Simulation summary

The (20-21) surface of PtTl (P63/mmc) was studied in RPBE, where its γ_surf equals 0.52 J/m^2.
Within r2SCAN, Al1 Ni4 (#87) is found to have an enthalpy of formation of -0.29 eV atom⁻¹.
Within r2SCAN+U, rutile SnO₂ (#136) (spin-restricted) is found to have an enthalpy of formation of -1.97 eV atom⁻¹. In experiments on SnO2 (tetragonal, P42/mnm), the formation enthalpy is -577.6 kJ/mol (298.15 K).
Within HSE06+D3, Al2SbP (I-42d) is found to have an enthalpy of formation of -0.40 eV atom⁻¹.
Within HSE06, As1 La3 O6 (#36) is found to have a computed min. direct gap of 4.45 eV.
A (401̄)-oriented surface of Nb1 W4 (#12) was studied in r2SCAN, where its γ_surf equals 3.28 J/m^2.
Within r2SCAN, Al2 Cu1 V1 (#123) is found to have a rigidity modulus of 75 GPa and an elastic modulus (E) of 191 GPa.
Pd2SnSb (P-6m2) was studied in r2SCAN+rVV10, where its cell volume per atom equals 20.0 Å³/atom.
Within DD-r2SCANH with spin-orbit coupling, As1 P1 Sr2 Zn1 (#59) is found to have an energy by which the lowest direct gap exceeds the band gap with the DD-r2SCANH functional of 0.00 eV.
Kᵢ in Fe2 P2 Rb1 (#139) was studied in r2SCAN, where its volume change on inserting one K atom equals 31.7 Å3 and its Δμ_tot of the cell upon incorporation of a single K atom equals 0.13 μ_B.
Sc on Sr's site in SrIn2Te2Se2 (Cccm) was studied in the study of a defect in HSE06 (with r2SCAN+rVV10's lattice and size correction), where its depth of the defect donor level from the conduction band edge (HSE06 hybrid functional) equals 0.62 eV, its EA − E_VBM of the defect (HSE06) equals 2.15 eV and its deepest defect transition level measured from the nearer of the VBM and CBM (HSE06) equals 0.62 eV.
Ag1 In1 Te3 Zn1 (#122) was studied in G0W0 with spin-orbit coupling, where its computed band-gap energy equals 1.13 eV.